Computed values

Formula, Symmetry, System, Method, Lowest zone-center optical phonon frequency (negative if imaginary) [cm⁻¹]
Ag2GeS3, "Cc, monoclinic", +0.5% biaxial strain parallel to (010), DFT-r2SCAN, 20.69